1. La3MnO6 [Cmc2_1, no. 36]: r²SCAN+U shifted to the HSE06 gap zero-frequency electronic refractive index 2.02, electronic part of the relative permittivity (εel) 4.09, index of refraction n for 589 nm light 2.12, optical anisotropy Δn in the long-wavelength limit 0.055, double refraction for 589 nm light 0.037, E_onset (direct absorption, α = 1/μm) 2.28 eV